Simulation summary

Compound & Symmetry & Case & Theory & Remark & EA [eV] & experiment \\
\hline
GeTiO₃ & R-3 & sheet, 2 layers & HSE & - & 3.53 & - \\
2H-WSSe & P6₃mc & sheet, 2 layers & r2SCAN+D3(BJ) & doubtful & 3.43 & - \\
KAlF₄ & - & (100) film, about 7 Å thick (on the ordered crystal's own axes), with Cl for the outermost F & GGA-PBE & - & 2.68 & - \\
LiAgReI₆ & R3 & sheet, 1 layer & LDA & - & 5.57 & - \\
2H-SnS₂ & - & sheet, 4 layers & HSE & - & 5.00 & SnS2 (P-3m1): electron affinity = 4.2 eV \\
(100)-oriented MgCdZn₃Se₅ surface & Imm2 & 8.2 Å film & BLYP & - & 3.44 & - \\
(110)-oriented RbKBrI surface & P4/mmm & 14.1 Å film & GGA-PBEsol & - & 1.88 & - \\
BiSbS3 & - & sheet & r²SCAN & - & 5.02 & - \\
(010)-oriented MgLa₂TiO₆ surface & P2₁/c & 8.4 Å film & revPBE & - & 2.53 & - \\
AlGa5N6 & P31m & (10-10) surface, 9.6 Å film & HSE06@PBE & - & 3.62 & - \\
Zn4SSe2Te & P3m1 & (11-20) surface, 6.0 Å film & LDA & - & 3.56 & - \\
(11-20)-oriented ordered Sc₀.₅Al₀.₅N surface & R3m & 4.8 Å film & LDA & - & 3.03 & - \\
CdMnCl4 & - & sheet & GGA-PBE & - & 4.26 & - \\
(100)-oriented Cs₂S₃ surface & Cmc2₁ & 7.6 Å film & LDA & - & 2.71 & - \\
(100)-oriented α-PbO2-type GeO₂ surface & - & 4.4 Å film & revPBE & - & 5.74 & - \\
(010)-oriented SnGe₂STe₂ surface & Cm & 8.4 Å film & HSE06@PBE & - & 3.81 & - \\
ordered W₀.₅Mo₀.₅Te₂ & Cm & sheet, 2 layers & rVV10 & doubtful & 3.98 & - \\
(110)-oriented CaCrO₄ surface & I4₁/amd & 13.0 Å film & B3LYP & doubtful & 4.90 & - \\
GaTe & R3m & sheet, 4 layers & HSE06@PBE & doubtful & 3.99 & - \\
ZnSe & - & (11-20) film, about 8 Å thick, with Te for the outermost Se & LDA & - & 3.57 & - \\
AlN & - & sheet & HSEsol & - & 2.16 & - \\
(100)-oriented Cd₃SSe₂ surface & Imm2 & 6.5 Å film & GGA-PBEsol & - & 4.17 & - \\
(100)-oriented BiPO₄ surface & Cmcm & 10.5 Å film & WC & - & 4.15 & - \\
SnBiSbTe4 & R3m & sheet, 2 layers & rev-vdW-DF2 & doubtful & 4.54 & - \\
(100)-oriented Y₂ScInN₄ surface & I4/mmm & 9.5 Å film & GGA-PBE & - & 3.04 & - \\
MgGeO3 & C2/m & (100) surface, 21.3 Å film & WC & - & 4.55 & - \\
B₂CSe & - & sheet & LDA & doubtful & 3.53 & - \\
SiGe & Ama2 & (010) surface, 11.1 Å film, hydrogen-capped & PBE0@PBE & - & 3.08 & - \\
(010)-oriented orthorhombic MgSiN₂ surface & Pna2₁ & 12.9 Å film & r²SCAN & - & 2.18 & - \\
(11-20)-oriented rhombohedral BiAlO₃ surface & - & 5.4 Å film & GGA-PBE & - & 2.64 & - \\
(100)-oriented Sr₂TiSnO₆ surface & P4/mbm & 5.7 Å film & optB88-vdW & - & 2.72 & - \\
Al2AsSb & R3m & (11-20) surface, 6.3 Å film & SCAN & - & 5.03 & - \\